First-principles data

[r2SCAN on r2SCAN+rVV10 geometries] vacuum-separated HfO2 (110) slab containing 2 cation planes and constructed from the tetragonal structure (space group P42/nmc), indexed using lattice constants 3.6 × 3.6 × 5.2 Å, uncoated, symmetry-restricted variable-cell relaxation in plane, as-cut area basis (remark: not checked against measurements): energy of the parent bulk crystal relative to the bulk monoclinic (P21/c) phase = 147.5 meV per cation